DFT results

Y2Fe3Co in R-3m by DFT (r2SCAN) -> 4d-projected electron count per Y site in the occupied bands 2.4, centroid of the occupied Y 4d PDOS (EF = 0) -2.00 eV, 3d-projected electron count per Fe site in the occupied bands 6.7, centroid of the occupied Fe 3d PDOS (EF = 0) -2.43 eV, 3d-projected electron count per Co site in the occupied bands 7.8, centroid of the occupied Co 3d PDOS (EF = 0) -2.14 eV
MgPd6In8 in R-3 by DFT (r2SCAN) (remark: metallic, and in good metals electrons carry most of the heat) -> Pugh's ductility index (B/G) 2.37, speed of longitudinal sound waves 4.26 km/s, transverse elastic wave velocity vt 2.21 km/s, mean sound speed 2.48 km/s, Debye temperature 273 K, minimum phonon thermal conductivity 0.66 W/m·K